With HSE06 on r2SCAN geometries, we obtain for an O atom (bonded to 2 Ga; to 1 In and 2 Ga without the defect; 3.15 Å from the defect) at an O vacancy (charge +2; the missing O was bonded to 2 Ga and 1 Zn; nearest metals Zn at 1.9 Å, Ga at 2.1 Å, Ga at 2.7 Å, In at 3.6 Å and Ga at 3.8 Å) in amorphous InGaZnO4 (a-InGaZnO4) (remark: such values missed their lab check; a learned potential made the glass; includes a lasting rearrangement of the glass) a quadrupole coupling C_Q of ¹⁷O of 5.55 MHz.